Formula, Space group, System, Method, Density of states N(E) averaged over approximately EF ± 0.4 eV [states/eV per atom]
Lu5Sn3O, Fmmm, -, DFT (r2SCAN), 0.536
Sc6Sb2As3Te, C2/m, "neutral interstitial Sc, 36-atom supercell", DFT (PBEsol), 0.411
PdNi5PtGe4, P3m1, "neutral Pt on the Ge site (7-fold site), 33-atom supercell", r2SCAN+rVV10, 0.579
Ti2MnIr2NiAl2, P-4m2, -, hybrid DFT (HSE06), 0.240